DFT results

Q: What does RPBE//r2SCAN+rVV10 give for the etch step (*Si)(*SiF)2SiF + MeOH(g) → (*Si)(*SiF)2Si(OCH3) + HF(g) (MeOH replacing F) on Si(110) with a monolayer of F (one on each outermost Si atom) (A$_{cell}$ = 1.25 nm²) (remark: not checked against measurements)?
A: The ΔE$_{ads}$ prior to reaction (< 0 when bound) is 0.07 eV, the reaction energy from separated reactants to separated products is 0.37 eV, the reaction energy from separated reactants to adsorbed products is 1.01 eV and the desorption energy of the gas-phase product is -0.65 eV.

Task: estimate the RPBE//r2SCAN+rVV10 result for the etch step (*O)3SiH + H2O(g) → (*O)3Si(OH) + H2(g) (H2O replacing H) on α-cristobalite SiO$_{2}$ cut along the (101) plane and hydroxylated to 4.9 Q³ Si–OH groups per nm² (A$_{cell}$ = 1.63 nm²) (remark: not checked against measurements).
Answer: ΔE$_{ads}$ prior to reaction (< 0 when bound) -0.39 eV, reaction energy from separated reactants to separated products -0.80 eV, reaction energy from separated reactants to adsorbed products -0.77 eV and desorption energy of the gas-phase product -0.03 eV

Task: estimate the HSE06-D3(BJ)//r2SCAN+rVV10 result for the reaction O-H* + Ti(OiPr)4 → O-Ti(OiPr)3* + iPrOH (first ligand exchange) on hydroxylated α-Al$_{2}$O$_{3}$ substrate, (0001) face, bridging OH site density 15.3 nm⁻² (in-plane supercell area 1.37 nm²) (remark: not checked against measurements).
Answer: adsorption energy of the reactant before it reacts (negative values mean binding) -1.76 eV, reaction energy from separated reactants to separated products -1.06 eV, energy of reaction from isolated reactants to isolated products, at the best site identified -1.42 eV, reaction energy from separated reactants to adsorbed products, before desorption -1.96 eV and desorption energy of the gaseous product 0.90 eV

Q: What does ωB97M-V//r2SCAN+rVV10 give for the reaction SiHCl3(g) → SiCl3* + H* (dissociative adsorption) at two neighbouring atoms of a step's edge (bare Si and bare Si) on otherwise H-terminated 4H-SiC(000-1) with bilayer steps (in-plane supercell area 2.62 nm²) (remark: not checked against measurements; a structure isn't fully relaxed; its electronic state is in doubt)?
A: The adsorption energy of the reactant before it reacts (negative values mean binding) is -0.46 eV and the overall reaction energy, from the separated reactants to the product is -3.54 eV.

Q: What does rev-vdW-DF2//r2SCAN+rVV10 give for the reaction N-BCl2* + N2H4 → N-BCl(NHNH2)* + HCl (co-reactant's ligand exchange; following N-H* + BCl3 → N-BCl2* + HCl; the grafted B is bonded to one NH of the surface) on β-Si$_{3}$N$_{4}$(0001), surface coverage 6.0 NH$_{2}$ nm⁻² and 6.0 NH nm⁻² (in-plane supercell area 1.50 nm²) (remark: not checked against measurements)?
A: The adsorption energy of the reactant before it reacts (negative values mean binding) is -1.04 eV, the reaction energy from separated reactants to separated products is -0.28 eV, the reaction energy from separated reactants to adsorbed products, before desorption is -0.65 eV and the desorption energy of the gaseous product is 0.37 eV.

Task: estimate the RPBE//r2SCAN+rVV10 result for the reaction SiH4(g) → SiH3* + H* (dissociative adsorption; SiH3 goes to the As atom and H to the Ga atom) at two bonded surface atoms (bare Ga and bare As) on clean GaAs(111)A-2×2 (1.66 nm² cell) (remark: not checked against measurements).
Answer: adsorption energy of the reactant before it reacts (negative values mean binding) 0.13 eV and overall reaction energy, from the separated reactants to the product 0.73 eV

Q: What does RPBE//r2SCAN+rVV10 give for the reaction BCl3(g) + H* → BCl2* + HCl(g) (exchange with a surface group; the two bonds swap partners) at a surface Ge atom on H-covered Ge(001)-2×1 (2.56 nm² cell) (remark: not checked against measurements)?
A: The adsorption energy of the reactant before it reacts (negative values mean binding) is 0.48 eV, the reaction energy from separated reactants to separated products is 0.75 eV, the reaction energy from separated reactants to adsorbed products, before desorption is 0.90 eV and the desorption energy of the gaseous product is -0.15 eV.

Q: What does rev-vdW-DF2//r2SCAN+rVV10 give for the etch step SOCl2(g) → Cl (on 2 Hf) + SOCl (on 2 Hf and 1 O) (SOCl2 breaking its S-Cl bond) on clean monoclinic HfO$_{2}$(001) surface (1.06 nm² slab cell) (remark: not checked against measurements; the surface is metastable, as it has a lower form)?
A: The ΔE$_{ads}$ before reaction (negative if bound) is -1.21 eV and the reaction energy ΔE$_{r}$ from the isolated reactants to the product is -2.72 eV.

Task: estimate the r2SCAN+rVV10 result for the etch step (*Ge)2(*SiH)GeH + CH3(g) → (*Ge)2(*SiH)Ge• + CH4(g) (CH3• taking H) on (100)-(2×1) Si$_{0.5}$Ge$_{0.5}$ with one H on each dimer atom (1.22 nm² slab cell) (remark: not checked against measurements; one random arrangement of the alloy).
Answer: ΔE$_{ads}$ before reaction (negative if bound) -0.08 eV, reaction energy from the separated reactants to the separated products -1.49 eV, reaction energy from the separated reactants to the adsorbed products, before desorption -1.62 eV and product desorption energy 0.14 eV

Task: estimate the r2SCAN+rVV10 result for the reaction O-Ti(OiPr)3* + O3 → O-Ti(OiPr)2(OCMe2-OOOH)* (oxidant's insertion; following O-H* + Ti(OiPr)4 → O-Ti(OiPr)3* + iPrOH; the grafted Ti is bonded to one O and one OH of the surface) on hydroxylated anatase TiO2(001), with 4.7 terminal OH per nm² (1.28 nm² cell) (remark: not checked against measurements).
Answer: adsorption energy of the reactant before it reacts (negative values mean binding) -0.45 eV and overall reaction energy, from the separated reactants to the product -2.66 eV

Task: estimate the rev-vdW-DF2//r2SCAN+rVV10 result for the reaction O-Ta(NMe2)4* + H2O → O-Ta(NMe2)3(OH)* + HNMe2 (co-reactant's ligand exchange; following O-H* + Ta(NMe2)5 → O-Ta(NMe2)4* + HNMe2; the grafted Ta is bonded to two O of the surface) on amorphous InGaZnO$_{4}$ with 6.9×10¹⁴ OH/cm² (in-plane supercell area 1.16 nm²) (remark: not checked against measurements; one patch of a glass that a learned potential made).
Answer: adsorption energy of the reactant before it reacts (negative values mean binding) -0.76 eV, reaction energy from separated reactants to separated products -0.65 eV, reaction energy from separated reactants to adsorbed products, before desorption -0.86 eV and desorption energy of the gaseous product 0.22 eV

Q: What does r2SCAN+rVV10 give for the etch step CF4(g) → CF3 (on 1 Ga and 1 N) + F (on 1 Ga) (CF4 breaking its C-F bond) on clean (10-10) facet of GaN (A$_{cell}$ = 0.99 nm²) (remark: not checked against measurements)?
A: The ΔE$_{ads}$ prior to reaction (< 0 when bound) is -0.32 eV and the energy of the product state with respect to the non-interacting reactants is -2.89 eV.

Task: estimate the RPBE//r2SCAN+rVV10 result for the etch step *Mo + *OH + HF(g) → *Mo-F + H2O(g) (HF turning OH into H2O; once the site has reacted with 1 HF) on Mo(110), with half a layer of O in threefold hollows (2×1) (1.12 nm² slab cell) (remark: not checked against measurements).
Answer: ΔE$_{ads}$ before reaction (negative if bound) -0.26 eV, reaction energy from the separated reactants to the separated products 0.26 eV, energy of reaction at the most favorable site found, from isolated reactants to desorbed products -0.04 eV and reaction energy from the separated reactants to the adsorbed products, before desorption 0.19 eV

Task: estimate the ωB97M-V//r2SCAN+rVV10 result for the ligand transfer F* + Hacac → acac* + HF, which hands acac to a top Al atom (originally bonded to 6 F) on α-AlF$_{3}$(01-12) at the hexacoordinated surface site (1.92 nm² slab cell) (remark: not checked against measurements).
Answer: ΔE$_{ads}$ before reaction (negative if bound) -2.38 eV, reaction energy from the separated reactants to the adsorbed products, before desorption -2.27 eV and ΔE (separated reactants → separated products, most stable surface structure found) -1.33 eV

Q: What does r2SCAN+rVV10 give for the ligand transfer F* + SiHCl(CH3)2 → Cl* + SiHF(CH3)2, which hands Cl to a top Ga atom (originally bonded to 5 F) on GaF3(01-12) at its fivefold site (2.01 nm² cell) (remark: not checked against measurements)?
A: The ΔE$_{ads}$ before reaction (negative if bound) is -1.17 eV and the reaction energy from the separated reactants to the adsorbed products, before desorption is -1.40 eV.

Q: What does r2SCAN+rVV10 give for the reaction OH* + EtSH → SEt* + H2O (surface group's replacement) on hydroxylated wurtzite ZnO(0001) (5.6 bridging OH nm⁻²) (in-plane supercell area 1.08 nm²) (remark: not checked against measurements; the polar slab has an unscreened field)?
A: The adsorption energy of the reactant before it reacts (negative values mean binding) is -0.70 eV.

Task: estimate the r2SCAN+rVV10 result for the reaction Si2H6(g) → Si2H5* + H* (dissociative adsorption; Si2H5 goes to the Sb atom and H to the Si atom) at the two atoms of one dimer (bare Si and bare Sb) on adsorbate-free Si(001)-(2×1) (in-plane supercell area 2.36 nm²) (remark: not checked against measurements).
Answer: adsorption energy of the reactant before it reacts (negative values mean binding) -0.63 eV and energy of reaction from isolated reactants to product, at the best site identified -1.03 eV

Task: estimate the rev-vdW-DF2//r2SCAN+rVV10 result for the etch step CHF3(g) → CHF (on 3 Ti) + 2 F (each on 3 Ti) (CHF3 breaking its C-F bond) on Ti (0001) surface, no adsorbates (1.19 nm² slab cell) (remark: not checked against measurements; its electronic state is in doubt; r2SCAN+rVV10's magnetism here may be an artefact).
Answer: ΔE$_{ads}$ before reaction (negative if bound) -0.17 eV and reaction energy ΔE$_{r}$ from the isolated reactants to the product -6.83 eV